Simulation summary

| compound | space group | method | result |
|---|---|---|---|
| LaMnNiGe₂ | I4̄m2, No. 119 | DFT (r2SCAN) | volume 18.4 Å³/atom |
| Y₃PtO | Cmcm, No. 63 | DFT (r2SCAN) | permittivity at 633 nm (ε1) -1.6; permittivity at 633 nm (ε2) 13 |
| Zr₆In₅Al | Immm, No. 71 | DFT (r2SCAN) | colour CIELAB (L*) 73; colour CIELAB (a*) 3; colour CIELAB (b*) 0.00; colour CIELAB (C*) 3 |
| Ag₂AlBO₄ | I4̄, No. 82 | DFT (r2SCAN) | distance to the next valence band 0.14 eV |
| BiMnRhO₆ | P4₂nm, No. 102 | r²SCAN+U | states at the Fermi level 0.47 per eV per atom |
| Cs₅AgI₄ | I4/mmm, No. 139 | r²SCAN+rVV10 | mean Bader basin volume (Cs) 43.2 Å³; mean Bader basin volume (Ag) 59.8 Å³; mean Bader basin volume (I) 64.0 Å³ |
| NaAuTe₂ | P2₁/c, No. 14 | r²SCAN+rVV10 | formation energy -0.47 eV/atom |
| La3Se2S | I4/mmm | r²SCAN+rVV10 | width of hyperbolic range 0.00 eV; mean interband ε2 from 800 to 2500 nm 5.6 |